Task: estimate the rev-vdW-DF2//r2SCAN+rVV10 result for the reaction RuO4 → RuO4* (between the inhibitors) at a full inhibitor layer of butanoic acid (bound by nPrCOOH → C4H7O2* + ½ H2; 6.3 per nm²) on bare Ru(0001) (1.57 nm² cell) (remark: not checked against measurements; the adsorbed precursor is ionized, so this holds only at about one per cell; the inhibitors move aside, over an unknown barrier; the top may be a constrained point on the way into the layer).
Answer: barrier height measured from the adsorbed state 2.63 eV

Q: What does transition-state theory on rev-vdW-DF2//r2SCAN+rVV10 give for the reaction O-[C3H9Si]* + GaMe3 → O-GaMe2* + [C3H9Si]Me (GaMe3 = trimethylgallium) at a full inhibitor layer of (dimethylamino)trimethylsilane (bound by SiMe3(NMe2) + H* → SiC3H9* + C2H7N; 2.5 per nm²), less one molecule per cell, on a-HfO2 with a surface OH coverage of 6.7 per nm² (in-plane cell area 1.19 nm², pressure of the gas 10 Pa) (remark: not checked against measurements; one patch of a glass that a learned potential made; with estimated vibrations)?
A: The log10[k(250 °C)/s⁻¹] for the adsorbed precursor state reacting is -8.8.

Q: What does optB88-vdW//r2SCAN+rVV10 give for the reaction WOCl4 → WOCl3* + Cl* at a full inhibitor layer of aniline (bound by aniline → C6H6N* + ½ H2; 2.7 per nm²), less one molecule per cell, on pristine W(110) (simulation cell cross-section 1.48 nm²) (remark: not checked against measurements)?
A: The reaction energy with the products still adsorbed, referenced to the separated reactants is -4.56 eV.

Task: estimate the r2SCAN+rVV10 result for the reaction N-H* + MoOCl4 → N-MoCl4(OH)* on TiN(111), with a full layer of NH in the places of the next N (0.93 nm² cell).
Answer: H–O bond length of the newly formed bond in the product 0.97 Å and Mo–N bond length of the newly formed bond in the product 2.58 Å